DFT results

crystal	symmetry	case	method	E_vac − E_CBM [eV]
monoclinic ordered AlP0.8Sb0.2	Cm	(010) surface, 5.9 Å film	DFT-r2SCAN	5.0